## CaZrO₃/Sr₀.₅Ca₀.₅Hf₀.₂₅Ti₀.₇₅O₃ heterojunction on CaZrO₃(001)
a dielectric-dependent hybrid with spin–orbit coupling results
hole barrier from the first layer into the second: -0.426 eV
calculated first layer's gap: 6.16 eV
calculated second layer's gap: 3.84 eV

## OsAl₂(001) (I4/mmm)/InSb(110) (F4̄3m)
r²SCAN+rVV10 results
work of separation: 1.35 J/m²
shortest distance across: 2.68 Å
interface dipole: -1.24 eV

## V₂AlC(0001) (P6₃/mmc)/PtO₂(100) (Pnnm)
r²SCAN+rVV10 results
remark: this method failed a lab check: work of separation
work of separation: 5.90 J/m²

## TiB₂(101̄2) (P6/mmm)/MgSb₂O₆(001) (P4₂/mnm)
r²SCAN+rVV10 results
shortest distance across: 1.91 Å
interface dipole: -1.58 eV

## In₀.₈₁₂₅Ga₀.₁₈₇₅P/In₀.₆₈₇₅Al₀.₃₁₂₅As heterojunction on In₀.₆₂₅Al₀.₃₇₅As(001)
HSE06 with spin–orbit coupling results
electron barrier from the first layer into the second: -0.0950 eV
hole barrier from the first layer into the second: -0.191 eV
calculated first layer's gap: 1.28 eV
calculated second layer's gap: 0.990 eV

## Cmcm HfGe2(010) on I4/mmm Sr2TiO4(001)
r²SCAN+rVV10 results
shortest distance across: 2.03 Å
interface dipole: 2.60 eV

## AlAs(110) (F4̄3m)/SrHfO₃(001) (Pnma)
r²SCAN+rVV10 with HSE06 band edges results
valence offset (film less substrate): 3.42 eV
conduction offset (film less substrate): -0.341 eV

## Ta₂CoSi₂ [C2/m]
r²SCAN results
volume: 13.9 Å³ per atom

## ZrRu(100) (Pm3̄m)/HfZrO₄(001) (P1̄) [baddeleyite (001)]
r²SCAN+rVV10 results
shortest distance across: 2.15 Å
interface dipole: 0.528 eV

## ZnO/Cd₀.₂₅Zn₀.₇₅O heterojunction on In₀.₂₅Ga₀.₇₅N(0001)
HSE06 with spin–orbit coupling results
remark: this method failed a lab check: barrier for holes
hole barrier from the first layer into the second: -0.0932 eV

## C(0001) (P6₃/mmc)/Si(111) (Fd3̄m)
r²SCAN+rVV10 results
shortest distance across: 2.09 Å

## BiVO₄(010) (C2/c)/SiO₂(001) (P4₁2₁2)
r²SCAN+rVV10 results
shortest distance across: 1.65 Å
interface dipole: -1.57 eV

## a-Al₂O₃ with a Mo₃Mn overlayer
r²SCAN results
remark: a learned potential made the glass
work function of the parted electrode: 3.99 eV
unrelaxed work of separation: 2.30 J/m²

## Cu(111)/CaMoO₄(001) (scheelite type)
r²SCAN+rVV10 results
spacing: 2.18 Å

## Li₂NiSn₂ [I4₁/amd]
r²SCAN results
bulk modulus: 63 GPa

## TaS₃(101̄) (P2₁/m)/Al(100) (Fm3̄m)
r²SCAN+rVV10 results
work of separation: 0.648 J/m²
shortest distance across: 2.24 Å
contact potential: 0.566 eV

## Ag(110) (Fm3̄m)/Ca₂V₂O₇(001) (P1̄)
r²SCAN+rVV10 results
remark: this method failed a lab check: work of separation
work of separation: 0.666 J/m²

## WSeS on MoSeS
r²SCAN+rVV10 results
binding energy: 17.6 meV/Å²
spacing: 3.37 Å
interface dipole: -0.0349 eV

## InSb(100) (F4̄3m)/ZrO₂(111̄) (P2₁/c)
r²SCAN+rVV10 with HSE06 band edges results
valence offset (film less substrate): 3.96 eV
conduction offset (film less substrate): -1.15 eV

## InAs/In₀.₇₅Ga₀.₂₅As₀.₈₇₅Sb₀.₁₂₅ heterojunction on InAs(001)
HSE06 with spin–orbit coupling results
electron barrier from the first layer into the second: 0.0316 eV
hole barrier from the first layer into the second: -0.171 eV
calculated first layer's gap: 0.300 eV
calculated second layer's gap: 0.160 eV

## NdCd(110) (Pm3̄m)/InTaO₄(110) (P2/c)
r²SCAN+rVV10 results
shortest distance across: 2.28 Å
interface dipole: -0.162 eV

## Cu₃Al(001) (Pmmn)/NaYS₂(0001) (R3̄m)
r²SCAN+rVV10 results
shortest distance across: 2.77 Å
interface dipole: 1.56 eV

## PtCoO₂(0001) (R3̄m) contact on GaP(111)B (F4̄3m)
r²SCAN+rVV10 with HSE06 band edges results
remark: this method failed a lab check: a barrier's change between two metals on one substrate
electron barrier: 1.27 eV
hole barrier: 0.945 eV

## La₈Ge₅S [I4̄]
r²SCAN results
shear modulus: 26 GPa
Young's modulus: 67 GPa